Simulation summary

* HoFeO$_{3}$ (Pnma): r2SCAN+U centroid of the Ho-projected phonon DOS 131 1/cm, centroid of the Fe-projected phonon DOS 262 1/cm, centroid of the O-projected phonon DOS 422 1/cm
* ZnSiO$_{3}$ (Ibam), CB electrons: HSE06 + SOC thermopower at room temperature for a doping level of 1e+18 cm⁻³ -389 μV/K, thermopower at room temperature for a doping level of 1e+19 cm⁻³ -200 μV/K, thermopower at room temperature for a doping level of 1e+20 cm⁻³ -62 μV/K
* TeSe$_{2}$ (R$\bar{3}$m), valence-band holes: r2SCAN + SOC (remark: The undoped crystal's own electrons and holes change the coefficient by 10 μV/K or more up to 10¹⁹ per cm³ at 300 K, up to 10²⁰ at 600 K and up to 10²⁰ at 900 K, and the second set's often at heavier doping and lower temperature too. Those values, of which some even have their sign reversed, hang on the gap, and on giving electrons and holes the same relaxation time. r2SCAN usually makes a gap too narrow. HSE06 gives these bands a gap of 0.21 eV) thermopower at room temperature for a doping level of 1e+18 cm⁻³ 70 μV/K, thermopower at room temperature for a doping level of 1e+19 cm⁻³ 328 μV/K, thermopower at room temperature for a doping level of 1e+20 cm⁻³ 217 μV/K, thermopower at room temperature for a doping level of 1e+21 cm⁻³ 77 μV/K
* FeCrF6 (R-3), at 600 K: r2SCAN+U Λ$_{median}$ of heat-carrying phonons 10 nm, thermal-conductivity-weighted median phonon group velocity 3.4 km/s, τ$_{median}$ of heat-conducting phonons 2.6 ps
* T′-Pr$_{2}$CuO$_{4}$: r2SCAN per-axis rms displacement of Pr atoms from equilibrium at 298 K 0.068 Å, per-axis rms displacement of Cu atoms from equilibrium at 298 K 0.069 Å, per-axis rms displacement of O atoms from equilibrium at 298 K 0.083 Å
* ZnNiO2 (R-3m), at 300 K: r2SCAN+U Λ$_{median}$ of heat-carrying phonons 34 nm, thermal-conductivity-weighted median phonon group velocity 3.4 km/s, τ$_{median}$ of heat-conducting phonons 8.3 ps
* BaCuN (C2/c): HSE06 + SOC S (undoped, highest-σ direction, 300 K) -478 μV/K, S (undoped, highest-σ direction, 600 K) -328 μV/K, S (undoped, highest-σ direction, 900 K) -263 μV/K, intrinsic thermopower along the second most conductive direction at room temperature -634 μV/K, intrinsic thermopower along the second most conductive direction at 600 K -368 μV/K, intrinsic thermopower along the second most conductive direction at 900 K -276 μV/K
* AgCu$_{2}$VSe$_{4}$ (P$\bar{4}$2m): r2SCAN averaged Ag self-IFC 66 N/m, averaged Cu self-IFC 97 N/m, averaged V self-IFC 274 N/m, averaged Se self-IFC 148 N/m
* Zr(PO$_{4}$)F (C2/c), at a temperature of 300 K: r2SCAN Λ$_{median}$ of heat-carrying phonons 23 nm, thermal-conductivity-weighted median phonon group velocity 3.4 km/s, τ$_{median}$ of heat-conducting phonons 5.9 ps
* Ag$_{2}$CuVTe$_{4}$ (P$\bar{4}$2m): r2SCAN+rVV10 heat of formation -0.2 eV/atom
* α-hexacelsian (BaAl$_{2}$Si$_{2}$O$_{8}$), CB electrons: r2SCAN + SOC highest power factor normalised by the relaxation time at room temperature 2.9 ×10¹⁰ W/(m K² s), highest power factor normalised by the relaxation time at 600 K 8.1 ×10¹⁰ W/(m K² s), highest power factor normalised by the relaxation time at 900 K 14 ×10¹⁰ W/(m K² s)
* Ba2Zn2As2O (C2/m): r2SCAN upper limit of the phonon spectrum 458 1/cm, ω$_{LO}$,max at Γ 458 1/cm, mean vibrational frequency 147 1/cm, Debye temperature from the mean phonon frequency 281 K, largest phonon band gap 95 1/cm, ZPE 27.2 meV per atom